[GGA-PBEsol] monoclinic BiCd2Ga2S8Sb (space group C2): Bi–neighbour distance averaged over the 4 closest atoms = 2.703 Å, Sb–neighbour distance averaged over the 4 closest atoms = 2.655 Å
[GGA-PBEsol] orthorhombic Ba2BiCl2O4Sb (space group Amm2): Bi–neighbour distance averaged over the 4 closest atoms = 2.198 Å